DFT results

Q: What does r2SCAN+rVV10 give for a free-standing (100) film of 8 cation layers cut from rock salt (Fm-3m) MgO (2×2 cell, with 1 × (O added as a peroxide) on each face per 35 Å² cell) (remark: not checked against measurements)?
A: The average metal–oxygen bond distance for surface O bonded to 5 cations is 2.08 Å, the mean Bader charge q_B of μ_5-O at the surface is -1.66 e, the mean bond length of peroxide O bound to 2 cations (at the surface) is 2.08 Å, the mean Bader charge of peroxide O bound to 2 cations (at the surface) is -0.74 e, the mean bond length of peroxide O bound to 5 cations (at the surface) is 2.13 Å and the mean Bader charge of peroxide O bound to 5 cations (at the surface) is -1.01 e.

Q: What does r2SCAN+rVV10 give for a free-standing (100) film of 12 cation layers cut from rock salt (Fm-3m) ZnO (bare) (remark: not checked against measurements)?
A: The average metal–oxygen bond distance for surface O bonded to 5 cations is 2.13 Å and the mean Bader charge q_B of μ_5-O at the surface is -1.29 e.